Simulation summary

| crystal | space group | system | functional | remark | result | expt. |
|---|---|---|---|---|---|---|
| MnCo2Pb | Fm-3m | +1.5% uniaxial strain along [001] | MS-B86bl | - | density of states N(E) averaged over approximately EF ± 0.2 eV 0.578 states/eV per atom; average Fermi velocity 4.128 10⁵ m/s; spin polarization ratio near the Fermi energy 2.37 %; highest spin magnetic moment among all atomic sites 3.506 μ_B; E_strain 1.023 meV per atom; tension-positive uniaxial stress 1.734 GPa | - |
| carbon disulfide (CS₂) | Pnma, orthorhombic | at a pressure of 2 GPa | r2SCAN+D3(BJ)-ATM | - | mean atomic volume 22.0 Å³ per atom | - |
| Sr4SeTe3 | Cmmm | +2.4% uniaxial strain along [100], other dimensions held | hybrid DFT (HSE06) | doubtful | me* 0.36 m_e | - |
| HgGeSe | Pmn2₁, orthorhombic | - | DFT (r2SCAN) | doubtful: it relaxed to a cell whose proportions differ from the given one's by over 8% | mean atomic volume 27.5 Å³ per atom | - |
| cadmium selenide (CdSe) | P6₃/mmc, hexagonal | initial structure: C2/m | DFT (LDA) | - | calculated band-gap energy 0.00 eV | CdSe (phase not stated): band gap = 1.8 eV (bulk value) |
| Ge2Si | P-62m | - | SevenNet-0 (machine-learned potential) | - | enthalpy of formation 0.33 eV atom⁻¹ | - |
| Y₃Sc₃AsS₅ | Cm, monoclinic | - | WC | - | density of states N(E) averaged over approximately EF ± 0.4 eV 0.471 states/eV per atom | - |
| AgCu₂AsSO₃ | Cm, monoclinic | - | MACE-MPA-0 (machine-learned potential) | without LO-TO splitting | highest-frequency Γ mode without LO–TO splitting 631 1/cm | - |
| SnO2 | I4/m | +2.25% shear strain between [100] and [001] | DFT (r2SCAN) | - | average nearest-neighbor distance 2.055 Å; smallest first-neighbour distance of tin 2.046 Å; longest Sn bond length in the first coordination shell 2.111 Å | - |
| SnSi8C | R3m | at 9 GPa | DFT (LDA) | - | calculated band-gap energy 0.00 eV | - |
| Fe₇Pd | I4/mmm, tetragonal | at the lattice parameters of Fe₇Ni | DFT-PBEsol | - | average nearest-neighbor distance 2.402 Å; Pd-site bond length averaged over the 8 nearest neighbours 2.471 Å | - |
| Fe₃Se | Cmcm, orthorhombic | - | PBEsol+SOC | - | net magnetization 1.98 μ_B/atom | - |
| Ge3SeTe2 | Pmmn | -1.2% uniaxial strain along [100] | BEEF-vdW | - | calculated band-gap energy 0.53 eV | - |
| Sc2GeO4 | R-3m | at 6 GPa | DFT (r2SCAN) | - | mh* (harmonic average over directions) 2.252 m_e | - |
| CCl₃F₃Si | C2/m, monoclinic | +2.4% strain applied along the [100] axis | rVV10 | - | mh* (harmonic average over directions) 2.504 m_e; E_strain 0.551 meV per atom; tension-positive uniaxial stress 0.350 GPa | - |
| HfVCoSi₂ | I4̄m2, tetragonal | at the lattice parameters of HfZrCoSi₂ | DFT-PBEsol | - | net magnetization 0.55 μ_B/atom | - |
| lead zirconate (PbZrO₃) | Amm2, orthorhombic | +1.5% strain applied along the [001] axis | hybrid DFT (HSE06) | - | longest Zr bond length in the first coordination shell 2.244 Å; strain averaged over the two transverse directions -0.342 % | - |
| Ba₂SrI₆ | P6̄2m, hexagonal | - | PET-OMat-S (machine-learned potential) | - | mean atomic volume 41.7 Å³ per atom | - |
| Zn₂SnHfO₆ | R3, rhombohedral | - | GW (G0W0@PBE) | - | calculated smallest valence-to-conduction band gap at the same k-point 4.317 eV | - |
| Tl₂MgH₄ | I4/mmm, tetragonal | - | DFT (LDA) | - | density of states N(E) averaged over approximately EF ± 0.2 eV 0.073 states/eV per atom | - |
| InAl5SbAs5 | P3m1 | at 2 GPa | DFT (r2SCAN) | - | mean atomic volume 24.1 Å³ per atom | - |
| AuNi₄Cu₄In₃ | P3m1, trigonal | at a pressure of 3 GPa | HISS | - | calculated band-gap energy 0.00 eV | - |
| K₂TiN₂ | P3̄m1, trigonal | under biaxial strain of -2.4% in the (0001) plane | DFT (r2SCAN) | - | a 3.099 Å; c 10.64 Å; volumetric mass density 2.892 g/cm³; average nearest-neighbor distance 2.283 Å; smallest first-neighbour distance of potassium 2.570 Å; longest K bond length in the first coordination shell 2.570 Å | - |
| Mn3NbZn8 | P3m1 | at 10 GPa | DFT (r2SCAN) | - | net magnetization 0.73 μ_B/atom | - |
| TaW₆Ru | P4/mmm, tetragonal | - | hybrid DFT (HSE06) | - | elastic modulus C33 500.8 GPa; elastic modulus C44 138.4 GPa; Poisson's ratio from the Hill-averaged bulk and shear moduli 0.306; vL (polycrystal) 5.237 km/s; polycrystalline shear wave velocity 2.768 km/s; elastic Debye temperature θD 367.4 K | - |
| Sc2VAsO8 | Amm2 | +2.25% biaxial strain in the (001) plane | DFT (r2SCAN) | - | median optical transition energy E_med 7.557 eV; average of the two in-plane principal stresses (tension taken as positive) 4.115 GPa | - |
| scandium(III) selenide (Sc₂Se₃) | Fddd, orthorhombic | -1.5% strain applied along the [001] axis | BEEF-vdW | doubtful | me* 0.46 m_e | - |
| ScBiTe | P4/nmm | - | r2SCAN+SOC | - | calculated band-gap energy 0.00 eV | - |
| Rb₂Li₂ZrS₄ | C222, orthorhombic | - | DFT-PBEsol | - | mh* (harmonic average over directions) 1.184 m_e; polycrystalline shear modulus in the Voigt-Reuss-Hill approximation 10.37 GPa; E_Hill 26.29 GPa; Poisson's ratio from the Hill-averaged bulk and shear moduli 0.268; vL (polycrystal) 3.398 km/s | - |
| Sr₂CoPd₃Zn₄ | P4̄m2, tetragonal | - | DFT (LDA) | - | net magnetization 0.03 μ_B/atom | - |
| Ba4BiO6 | R-3c | +1.2% biaxial strain in the (10-10) plane | DFT (r2SCAN) | - | density of states N(E) averaged over approximately EF ± 0.4 eV 0.235 states/eV per atom; E_strain 2.377 meV per atom; average of the two in-plane principal stresses (tension taken as positive) 1.601 GPa | - |
| Al₃S₄ | Cmmm, orthorhombic | - | DFT-PBEsol | - | mean atomic volume 17.3 Å³ per atom | - |